| crystal | case | method | remark | energy change upon passivation, with atoms supplied by or released as F₂ molecules and the Fermi energy at the center of the GaN bandgap (negative when exothermic) [eV] | passivation reaction energy (negative if exothermic) from 2 HF, releasing H2 (Fermi level at mid-gap of GaN) [eV] |
|---|---|---|---|---|---|
| an O vacancy with added 2 F near the interface of Al2O3 on GaN(0001) | 1.1 Å into the amorphous Al2O3 from interface 2, the N face, (000-1), of GaN against Al2O3 | r2SCAN | one site in one model; the defect moves or rebonds away from this site; not checked against measurements | -9.08 | -3.45 |